HSEsol gives Tc2GaAlSi2 in C2 an average volume per atom of 13.1 Å3/atom.